Within r2SCAN, Sc2VC3 (scandium vanadium carbide) in Pbam is found to have an electrons per atom (filled shells, Sc 3d) of 1.8, a band centre from the Fermi level (filled shells, Sc 3d) of -2.99 eV, an electrons per atom (filled shells, V 3d) of 3.8, a band centre from the Fermi level (filled shells, V 3d) of -2.81 eV, an electrons per atom (filled shells, C 2p) of 3.3 and a band centre from the Fermi level (filled shells, C 2p) of -3.78 eV.
NaTlTeBr6 in P-31c was studied in r2SCAN+rVV10, where its electrons per atom (filled shells, Tl 6s) equals 1.9, its band centre from the valence band top (filled shells, Tl 6s) equals -3.65 eV, its electrons per atom (filled shells, Tl 6p) equals 0.8, its electrons per atom (filled shells, Te 5s) equals 2.0, its band centre from the valence band top (filled shells, Te 5s) equals -11.30 eV and its electrons per atom (filled shells, Te 5p) equals 2.8.
Ba8Bi4Zr3O24 (barium bismuth zirconium oxide) in I4/mmm was studied in r2SCAN, where its electrons per atom (filled shells, Zr 4d) equals 1.9, its band centre from the valence band top (filled shells, Zr 4d) equals -2.77 eV, its electrons per atom (filled shells, O 2p) equals 5.1 and its band centre from the valence band top (filled shells, O 2p) equals -1.55 eV.
Sc6P2Se3S in C2/m was studied in r2SCAN, where its electrons per atom (filled shells, Sc 3d) equals 1.9, its band centre from the Fermi level (filled shells, Sc 3d) equals -3.35 eV, its electrons per atom (filled shells, P 3p) equals 4.1, its band centre from the Fermi level (filled shells, P 3p) equals -3.71 eV, its electrons per atom (filled shells, Se 4p) equals 4.8 and its band centre from the Fermi level (filled shells, Se 4p) equals -4.74 eV.
intermetallic MgNi6Sn in P-6m2 was studied in r2SCAN, where its electrons per atom (filled shells, Ni 3d) equals 8.9, its band centre from the Fermi level (filled shells, Ni 3d) equals -1.81 eV, its electrons per atom (filled shells, Sn 5s) equals 1.4, its band centre from the Fermi level (filled shells, Sn 5s) equals -8.69 eV, its electrons per atom (filled shells, Sn 5p) equals 3.2 and its band centre from the Fermi level (filled shells, Sn 5p) equals -4.49 eV.
Within r2SCAN+rVV10, RbScSnTe3 (rubidium scandium tin telluride) in P21/m is found to have an electrons per atom (filled shells, Rb 4p) of 6.0, a band centre from the valence band top (filled shells, Rb 4p) of -11.91 eV, an electrons per atom (filled shells, Sc 3d) of 1.6, a band centre from the valence band top (filled shells, Sc 3d) of -2.33 eV, an electrons per atom (filled shells, Sn 5s) of 1.7 and a band centre from the valence band top (filled shells, Sn 5s) of -6.78 eV.
Within r2SCAN, intermetallic HfNbPd in P4/nmm is found to have an electrons per atom (filled shells, Hf 5d) of 2.9, a band centre from the Fermi level (filled shells, Hf 5d) of -2.18 eV, an electrons per atom (filled shells, Nb 4d) of 4.3, a band centre from the Fermi level (filled shells, Nb 4d) of -1.67 eV, an electrons per atom (filled shells, Pd 4d) of 9.2 and a band centre from the Fermi level (filled shells, Pd 4d) of -3.46 eV.
Within r2SCAN, intermetallic LaPd2Cu3 in P6/mmm is found to have an electrons per atom (filled shells, Cu 3d) of 9.7 and a band centre from the Fermi level (filled shells, Cu 3d) of -2.94 eV.
Within r2SCAN+rVV10, C4H4N6O7 in P-1 is found to have an electrons per atom (filled shells, C 2p) of 2.4, a band centre from the valence band top (filled shells, C 2p) of -4.60 eV, an electrons per atom (filled shells, H 1s) of 0.6, a band centre from the valence band top (filled shells, H 1s) of -4.54 eV, an electrons per atom (filled shells, O 2p) of 4.3 and a band centre from the valence band top (filled shells, O 2p) of -3.45 eV.
intermetallic Fe4CoPt3 in I4/mmm was studied in r2SCAN, where its electrons per atom (filled shells, Fe 3d) equals 6.5, its band centre from the Fermi level (filled shells, Fe 3d) equals -3.39 eV, its electrons per atom (filled shells, Co 3d) equals 7.8, its band centre from the Fermi level (filled shells, Co 3d) equals -2.37 eV, its electrons per atom (filled shells, Pt 5d) equals 9.0 and its band centre from the Fermi level (filled shells, Pt 5d) equals -3.95 eV.
Within r2SCAN+rVV10, KBaGaTe3 (potassium barium gallium telluride) in Cmcm is found to have an electrons per atom (filled shells, Ga 4p) of 2.0, an electrons per atom (filled shells, Te 5s) of 1.8, a band centre from the valence band top (filled shells, Te 5s) of -10.26 eV, an electrons per atom (filled shells, Te 5p) of 4.8 and a band centre from the valence band top (filled shells, Te 5p) of -1.59 eV.
Within r2SCAN, intermetallic NiCu5Zn4 in P4/mmm is found to have an electrons per atom (filled shells, Ni 3d) of 9.0, a band centre from the Fermi level (filled shells, Ni 3d) of -1.54 eV, an electrons per atom (filled shells, Cu 3d) of 9.8, a band centre from the Fermi level (filled shells, Cu 3d) of -3.37 eV, an electrons per atom (filled shells, Zn 3d) of 10 and a band centre from the Fermi level (filled shells, Zn 3d) of -7.76 eV.
Within r2SCAN, intermetallic FePd6Bi in Fm-3m is found to have an electrons per atom (filled shells, Fe 3d) of 6.3, a band centre from the Fermi level (filled shells, Fe 3d) of -4.04 eV, an electrons per atom (filled shells, Pd 4d) of 9.4, a band centre from the Fermi level (filled shells, Pd 4d) of -2.85 eV, an electrons per atom (filled shells, Bi 6s) of 1.7 and a band centre from the Fermi level (filled shells, Bi 6s) of -11.76 eV.
Within r2SCAN, CuMgInF6 (copper magnesium indium fluoride) in P42nm is found to have an electrons per atom (filled shells, F 2p) of 5.7 and a band centre from the Fermi level (filled shells, F 2p) of -6.90 eV.
Zr2Rh12P7 (zirconium rhodium phosphide) in P-3 was studied in r2SCAN, where its electrons per atom (filled shells, Zr 4d) equals 2.9, its band centre from the Fermi level (filled shells, Zr 4d) equals -3.10 eV, its electrons per atom (filled shells, Rh 4d) equals 8.2, its band centre from the Fermi level (filled shells, Rh 4d) equals -3.39 eV, its electrons per atom (filled shells, P 3p) equals 3.4 and its band centre from the Fermi level (filled shells, P 3p) equals -5.68 eV.
Rb2U3ZrO12 (rubidium uranium zirconium oxide) in R-3m was studied in r2SCAN, where its electrons per atom (filled shells, Rb 4p) equals 6.0, its band centre from the valence band top (filled shells, Rb 4p) equals -9.66 eV, its electrons per atom (filled shells, U 6d) equals 1.7, its band centre from the valence band top (filled shells, U 6d) equals -3.15 eV, its electrons per atom (filled shells, U 5f) equals 2.4 and its band centre from the valence band top (filled shells, U 5f) equals -1.88 eV.
Within r2SCAN, TaCr3Ga2C2 in P3m1 is found to have an electrons per atom (filled shells, Ta 5d) of 3.9, a band centre from the Fermi level (filled shells, Ta 5d) of -3.42 eV, an electrons per atom (filled shells, Cr 3d) of 5.0, a band centre from the Fermi level (filled shells, Cr 3d) of -2.58 eV, an electrons per atom (filled shells, Ga 4s) of 1.2 and a band centre from the Fermi level (filled shells, Ga 4s) of -6.43 eV.
Within r2SCAN+rVV10, Mg2InBi in P21/m is found to have an electrons per atom (filled shells, Bi 6p) of 4.3 and a band centre from the Fermi level (filled shells, Bi 6p) of -2.80 eV.
Within r2SCAN, Li4RuSbO6 in C2 is found to have an electrons per atom (filled shells, Ru 4d) of 6.3, a band centre from the valence band top (filled shells, Ru 4d) of -2.48 eV, an electrons per atom (filled shells, Sb 5s) of 0.8, a band centre from the valence band top (filled shells, Sb 5s) of -9.54 eV, an electrons per atom (filled shells, Sb 5p) of 1.1 and a band centre from the valence band top (filled shells, Sb 5p) of -6.80 eV.
AgTeI3 in P1 was studied in r2SCAN+rVV10, where its electrons per atom (filled shells, I 5p) equals 5.2 and its band centre from the valence band top (filled shells, I 5p) equals -2.15 eV.
Within r2SCAN+rVV10, Al3S3I in Pnma is found to have an electrons per atom (filled shells, Al 3p) of 1.7, an electrons per atom (filled shells, S 3p) of 4.7, a band centre from the valence band top (filled shells, S 3p) of -4.02 eV, an electrons per atom (filled shells, I 5p) of 5.3 and a band centre from the valence band top (filled shells, I 5p) of -2.21 eV.
Ca2Rh4AuSb3 (calcium rhodium gold antimonide) in P-4m2 was studied in r2SCAN, where its electrons per atom (filled shells, Rh 4d) equals 8.6, its band centre from the Fermi level (filled shells, Rh 4d) equals -2.51 eV, its electrons per atom (filled shells, Au 5d) equals 9.7, its band centre from the Fermi level (filled shells, Au 5d) equals -4.68 eV, its electrons per atom (filled shells, Sb 5s) equals 1.6 and its band centre from the Fermi level (filled shells, Sb 5s) equals -10.29 eV.
Ti3FeCo2 in P4/mmm was studied in r2SCAN, where its electrons per atom (filled shells, Ti 3d) equals 2.9, its band centre from the Fermi level (filled shells, Ti 3d) equals -2.30 eV, its electrons per atom (filled shells, Fe 3d) equals 6.9, its band centre from the Fermi level (filled shells, Fe 3d) equals -2.00 eV, its electrons per atom (filled shells, Co 3d) equals 7.8 and its band centre from the Fermi level (filled shells, Co 3d) equals -2.59 eV.
Within r2SCAN, RhAs2 in Pnnm is found to have an electrons per atom (filled shells, Rh 4d) of 8.2, a band centre from the Fermi level (filled shells, Rh 4d) of -3.06 eV, an electrons per atom (filled shells, As 4s) of 1.7, a band centre from the Fermi level (filled shells, As 4s) of -11.22 eV, an electrons per atom (filled shells, As 4p) of 3.3 and a band centre from the Fermi level (filled shells, As 4p) of -3.63 eV.
intermetallic Ir2In2Ga in Ibam was studied in r2SCAN, where its electrons per atom (filled shells, Ga 4s) equals 1.0, its band centre from the Fermi level (filled shells, Ga 4s) equals -7.28 eV, its electrons per atom (filled shells, Ga 4p) equals 2.1 and its band centre from the Fermi level (filled shells, Ga 4p) equals -4.40 eV.
Within r2SCAN, CeIr2B2 (cerium iridium boride) in Fddd is found to have an electrons per atom (filled shells, B 2p) of 2.4 and a band centre from the Fermi level (filled shells, B 2p) of -4.47 eV.
Ba2Fe2O5 (barium iron oxide) in P4/mmm was studied in r2SCAN+U, where its electrons per atom (filled shells, Ba 5p) equals 5.9, its band centre from the valence band top (filled shells, Ba 5p) equals -10.83 eV, its electrons per atom (filled shells, Fe 3d) equals 5.8, its band centre from the valence band top (filled shells, Fe 3d) equals -5.49 eV, its electrons per atom (filled shells, O 2p) equals 5.3 and its band centre from the valence band top (filled shells, O 2p) equals -2.22 eV.
Ra2UZrO6 in Fm-3m was studied in r2SCAN+U, where its electrons per atom (filled shells, U 6d) equals 1.5, its band centre from the valence band top (filled shells, U 6d) equals -5.09 eV, its electrons per atom (filled shells, U 5f) equals 2.8, its band centre from the valence band top (filled shells, U 5f) equals -1.46 eV, its electrons per atom (filled shells, Zr 4d) equals 1.8 and its band centre from the valence band top (filled shells, Zr 4d) equals -5.26 eV.
Within r2SCAN, intermetallic Ba2ZnSn2 in C2/m is found to have an electrons per atom (filled shells, Sn 5p) of 3.8 and a band centre from the Fermi level (filled shells, Sn 5p) of -1.90 eV.
intermetallic Y5NiPb3 in P63/mcm was studied in r2SCAN, where its electrons per atom (filled shells, Y 4d) equals 2.0, its band centre from the Fermi level (filled shells, Y 4d) equals -1.94 eV, its electrons per atom (filled shells, Ni 3d) equals 8.9, its band centre from the Fermi level (filled shells, Ni 3d) equals -2.00 eV, its electrons per atom (filled shells, Pb 6s) equals 1.5 and its band centre from the Fermi level (filled shells, Pb 6s) equals -8.92 eV.
intermetallic Ca8Al2Bi in Immm was studied in r2SCAN, where its electrons per atom (filled shells, Al 3p) equals 3.7, its band centre from the Fermi level (filled shells, Al 3p) equals -1.38 eV, its electrons per atom (filled shells, Bi 6s) equals 1.9, its band centre from the Fermi level (filled shells, Bi 6s) equals -11.37 eV, its electrons per atom (filled shells, Bi 6p) equals 4.8 and its band centre from the Fermi level (filled shells, Bi 6p) equals -2.98 eV.
Li4V5O10 in P1 was studied in r2SCAN+U, where its electrons per atom (filled shells, V 3d) equals 3.1, its band centre from the valence band top (filled shells, V 3d) equals -2.85 eV, its electrons per atom (filled shells, O 2p) equals 5.1 and its band centre from the valence band top (filled shells, O 2p) equals -4.43 eV.